At the r2SCAN+rVV10 level, BiLa3NTe (No. 11) shows a mean atoms-in-molecules (AIM) basin volume for La of 27.6 Å^3, a mean atoms-in-molecules (AIM) basin volume for Bi of 53.5 Å^3, a mean atoms-in-molecules (AIM) basin volume for N of 17.4 Å^3 and a mean atoms-in-molecules (AIM) basin volume for Te of 47.6 Å^3.
According to r2SCAN+rVV10, SmNaSe2 (No. 166) has an elastic modulus c11 of 95.2 GPa, an elastic modulus c12 of 25.0 GPa, an elastic modulus c13 of 23.3 GPa, an elastic modulus c33 of 58.8 GPa, an elastic modulus c44 of 25.4 GPa and an elastic modulus c14 of 5.9 GPa.